Computed values

Calculations on Ru at an interstitial site in rutile SnO2 (space group P42/mnm, #136) with DD-RSH-CAM (remark: a lower state may be missing; less sure for a partly filled d or f shell; an unsure finite-size correction; the carriers may be the host's own; a charge may not be stable; the host's gap may be too wide; this method missed its lab check) yield a (6+/4+) level relative to the valence band maximum of 0.52 eV and a (6+/4+) level's depth below the conduction band minimum of 3.62 eV.
With HSE06, we obtain for Hf-site Fe in ZrHfO4 (space group Cmmm, #65) (remark: less sure for a partly filled d or f shell; a charge may not be stable; the host's gap may be too narrow; this method missed its lab check) a (+/0) level relative to the valence band maximum of 0.51 eV, a (+/0) level's depth below the conduction band minimum of 4.80 eV, a (0/-) level relative to the valence band maximum of 0.72 eV and a (0/-) level's depth below the conduction band minimum of 4.60 eV.
With DD-r²SCAN, we obtain for a defect pair of Zn-site Li and a Zn antisite on the Ga site in ZnGaInO4 (space group P2/m, #10) (cation-ordered cell, minimum-energy defect configuration for every charge state) (remark: not checked against measurements) a (0/-) level relative to the valence band maximum of 0.92 eV, a pressure dependence of the (0/-1) level above EV, d(ET − EV)/dP of -24 meV/GPa and a rate of change with pressure of EC − ET for the (0/-1) level of 47 meV/GPa.
With G₀W₀@r²SCAN + r²SCAN relaxation energies, we obtain for C-site Au in 3C-SiC (space group F-43m, #216) (remark: spin-orbit coupling matters here, and is left out; less sure for a partly filled d or f shell; not converged with the cell's size; not checked against measurements) a (2+/+) level relative to the valence band maximum of 1.81 eV.
Calculations on Hf-site Pd in monoclinic HfO2 (ground-state configuration in each charge state) with DD-r²SCAN (remark: not checked against measurements) yield a (0/-) level relative to the valence band maximum of 2.68 eV, a pressure dependence of the (0/-1) level above EV, d(ET − EV)/dP of 33 meV/GPa and a rate of change with pressure of EC − ET for the (0/-1) level of -26 meV/GPa.
Calculations on a single interstitial Cu atom in a-MgSiO3 (averaged over cells with only the lowest-energy site of each counted) with DD-PBE0 on r²SCAN geometries (remark: not checked against measurements; a learned potential made the glass) yield a (2+/+) level relative to the valence band maximum of 2.68 eV and a (+/-) level relative to the valence band maximum of 5.89 eV.
With DD-r²SCAN, we obtain for a defect pair of substitutional Zn and Fe at an interstitial site in diamond cubic Si (total spin moment of 4 μB in the 0 charge state and 3 μB in the -1 charge state) a (0/-) level relative to the valence band maximum of 0.71 eV and a (0/-) level's depth below the conduction band minimum of 0.44 eV.
Calculations on Mo-site Pt in free-standing 2H-MoS2 single layer with rev-vdW-DF2 (remark: such values missed their lab check) yield a (2+/+) level relative to the valence band maximum of -0.62 eV, a (2+/+) level's depth below the conduction band minimum of 2.35 eV, an ε(+2/+1) − E_vac of -6.78 eV, a (+/0) level relative to the valence band maximum of 0.43 eV, a (+/0) level's depth below the conduction band minimum of 1.29 eV and an ε(+1/0) − E_vac of -5.73 eV.